crystal, space group, system, functional, remark, result
cubic gold, Fm3̄m, "Ga solute–vacancy exchange jump into a neighboring Au site, jump vector (0, 0.5, 0.5) in fractional coordinates, jump length 2.92 Å", RPBE + a wind-force scattering model, the same calculation in r2SCAN missed its lab check, "electron-wind coefficient K, the wind's effective charge times the resistivity (negative if pushed along the electron flow) (current along the jump) -230 μΩ cm"
bond-switching model of amorphous SiO₂ at normal density, -, "one H2O molecule, at the bottleneck of one simulation cell, within a ring of 7 Si and 7 O, centered 2.33 Å from the nearest atom of the unperturbed glass, shortest contact H···O 1.80 Å", r²SCAN+rVV10, not checked against measurements; the glass is a bond-switching model, "barrier to permeation (highest point of the easiest path through the glass, relative to the free gas) 0.25 eV; barrier to diffusion (highest point of the easiest path through the glass, relative to the lowest site) 0.86 eV; zero-point correction to the barrier to permeation 0.10 eV"